First-principles data

Task: estimate the HISS result for a (100) slab of tetragonal thallium manganese tin telluride Tl₂MnSnTe₄ (I4̄2m, tetragonal) (4.2 Å film) (remark: not the ground state).
Answer: largest spin moment on one atom 4.698 μB

Q: What does HSE06 give for a sheet of CrSeBr (P3m1) (1 layer)?
A: The largest spin moment on one atom is 3.218 μB.

Task: estimate the r2SCAN result for Ca substituting for K in CsK2ScP2O8 (P-3m1) (1 in 4).
Answer: largest spin moment on one atom 0.433 μB

Task: estimate the r2SCAN result for a neutral missing Li atom (v_Li) in cubic rubidium lithium lutetium chloride Rb₂LiLuCl₆ (Fm3̄m, cubic) (40-atom cell).
Answer: largest spin moment on one atom 0.078 μB

Q: What does AK13 give for a Ga atom occupying a Sn lattice site (Ga_Sn) in monoclinic tin niobium oxide Sn₂Nb₂O₇ (C2/m, monoclinic) (25% Ga) (remark: doubtful: differences from other cells or methods may come from unequal k-meshes, smearings or other settings)?
A: The largest spin moment on one atom is 0.498 μB.

Task: estimate the r²SCAN+D3(BJ) result for a neutral H interstitial defect (Hᵢ) in antiperovskite Rb₃AuO (Pm3̄m, cubic) (40-atom cell).
Answer: largest spin moment on one atom 0.094 μB

Q: What does r²SCAN+D3(BJ) give for an ultrathin sheet of monoclinic magnesium vanadium chloride MgV₂Cl₆ (C2/m, monoclinic) (1 layer) (remark: not the ground state)?
A: The largest spin moment on one atom is 2.625 μB.

Task: estimate the LDA (VWN) result for cubic potassium rubidium rhenium bromide KRbReBr₆ (F4̄3m, cubic) (remark: not the ground state).
Answer: largest spin moment on one atom 1.869 μB